Computed values

Formula & Case & Functional & Remark & Result \\
\hline
phosphosilicate glass (PSG) with P:Si = 1:8 (Si32P4O74 model) & reaction Si-O + NH3 → Si-NH2 + H-O of one molecule with one Si-O bond, mean over 3 typical bonds & r2SCAN on r2SCAN+rVV10 geometries & the same calculation in r2SCAN+rVV10 missed its lab check on reaction energies; the glass is a bond-switching model; at some sites the attacked bond doesn't fully break & overall reaction energy from the free gas molecule and guest-free glass to the product (negative if downhill) 1.07 eV \\
the reaction CH2CHCH* → CHCHCH* + H* on Cu(111) & - & RPBE//rev-vdW-DF2 & not checked against measurements & surface reaction energy ΔE, each adsorbate in its own cell 0.51 eV \\
CpAl(CH3CH(CH2)CH3)(ads) → Al(CH3CH(CH2)CH3)(ads) + Cp(ads) on the Al/Sc-terminated (111) surface of Al3Sc & - & r2SCAN+rVV10//rev-vdW-DF2 & this method puts whole depositions too far uphill & surface reaction energy ΔE, each adsorbate in its own cell -1.02 eV \\
scission of surface-bound Co(CO)3 into surface-bound Co(CO)2 and CO on Co(0001) & - & optB88-vdW//rev-vdW-DF2 & this method puts whole depositions too far uphill; a ligand is bound by another atom than usual & surface reaction energy ΔE, each adsorbate in its own cell -0.13 eV \\
elementary step SiClI3* + * → SiClI2* + I* on CoSi2(111) with Si termination & - & rev-vdW-DF2 & not checked against measurements & surface reaction energy ΔE, each adsorbate in its own cell -1.41 eV \\
amorphous Al2O3 with 7.2 OH/nm² & reaction O-H* + AlMe2(OiPr) → O-AlMe2* + iPrOH (AlMe2(OiPr) = isopropoxodimethylaluminium) at a full inhibitor layer of aniline (bound by aniline + OH* → C6H6N* + H2O; 4.5 per nm²), less one molecule per cell,, 1.11 nm² cell & optB88-vdW//r2SCAN+rVV10 & not checked against measurements; one patch of a glass that a learned potential made; the slab has a lower form & reaction energy from the separated reactants to the adsorbed products -0.91 eV; overall energy change of reaction from isolated reactants to isolated products 0.21 eV \\
Si(110):H (1 H per top Si) & etch step (*Si)(*SiH)SiCl2 → the surface without it + SiCl2(g) (SiCl2 leaving; once the site has reacted with 1 HCl), 1.25 nm² cell & HSE06-D3(BJ)//r2SCAN+rVV10 & r2SCAN+rVV10 missed its lab check on desorption & energy of reaction to form the isolated products 1.77 eV; energy required to desorb the volatile reaction product 0.57 eV \\
SiH3N(CH3)2_ads → SiH2N(CH3)2_ads + H_ads on silicon-terminated tetragonal MoSi2(112) & - & rev-vdW-DF2 & not checked against measurements & surface reaction energy ΔE, each adsorbate in its own cell -0.98 eV \\